Computed values

LAK on r2SCAN geometries run on amorphous Ga-Zn oxide (Ga:Zn = 1:5), Zn atom (with a share of the trapped electrons; neighbours O at 1.92, 1.97 and 2.11 Å; nearest metal Zn at 2.38 Å; 1.75 Å from the defect) at an O vacancy (charge 0; the missing O was bonded to 4 Zn; nearest metals Zn at 1.6 Å, Zn at 1.7 Å, Zn at 1.9 Å, Zn at 2.4 Å and Zn at 3.1 Å) (remark: such values missed their lab check; a learned potential made the glass) finished: ⁶⁷Zn NQCC (C_Q) = 20.9 MHz, quadrupole asymmetry parameter η = 0.21